With DFT-r2SCAN, we obtain for KLaCr2O6 (P4/mmm) (at 8 GPa) a volume per atom of 10.8 Å³ per atom.
With rVV10, we obtain for monoclinic Pb3Se3SnTe (No. 6) a volume per atom of 31.7 Å³ per atom.
With DFT-r2SCAN, we obtain for GaSb (gallium antimonide) a volume per atom of 28.8 Å³ per atom.
Calculations on cubic ordered Ge2.5Si0.5N4 (No. 216) ((111)-plane biaxial strain: +1%) with DFT-PBE yield a volume per atom of 10.1 Å³ per atom.